Simulation summary

r2SCAN run on Ca6Mg23 [Fm-3m] finished: density = 1.72 g/cm^3, formation energy with respect to competing phases = 6 meV atom⁻¹, E_coh = 1.86 eV atom⁻¹, total density of states (TDOS) at E_F = 0.56 per eV per atom
r2SCAN run on hexagonal PtIr2W8C7 [#187] finished: density = 17.17 g/cm^3, E_coh = 7.77 eV atom⁻¹, total density of states (TDOS) at E_F = 0.258 per eV per atom
r2SCAN+rVV10 run on monoclinic Ge2MoO6 [#12] finished: density = 6.31 g/cm^3, formation energy with respect to competing phases = 33 meV atom⁻¹, E_coh = 5.42 eV atom⁻¹
r2SCAN run on β-ZnC2O4 finished: density = 3.50 g/cm^3, formation energy with respect to competing phases = 81 meV atom⁻¹, E_coh = 5.34 eV atom⁻¹